Computed values

DFT-r2SCAN run on LiMg4CoF12 (P2_12_12, orthorhombic) finished: density = 3.34 g/cm³, cohesive energy = 4.70 eV/atom
r²SCAN, averaged at 300 K, over all directions run on ordered Mg0.9375Zn0.0625S (P-42m, tetragonal) finished: mean hole mass = 1.86 mₑ
DFT-PBEsol run on α-ZrSi(110) (Pnma, orthorhombic) finished: surface energy = 2.03 J/m2
DFT-r2SCAN run on KV6Si8O24 (C2/m, monoclinic), neutral vacant O site (Va_O) finished: change of the net moment by a vacancy = 1.32 μB